When half-Heusler MgPtSb is calculated with PBEsol + Boltzmann transport with electron-phonon scattering (remark: the same calculation in r2SCAN missed its lab check on Hall coefficients for a constant mean free path), the ordinary weak-field Hall coefficient at 295 K (negative if electron-like) is 1.88 ×10⁻¹⁰ m³/C and the phonon-limited Hall mobility at 295 K is 16 cm²/(V s).
When GaN (P63mc) with Sn on 1.39% of the Ga sites (6.1×10²⁰ cm⁻³) (periodic array of neutral dopants, at the undoped r2SCAN lattice, no spin-orbit coupling) is calculated with r²SCAN (remark: not checked against measurements), the Fermi level above the conduction band edge (undoped host with as many electrons in jellium) is 0.970 eV.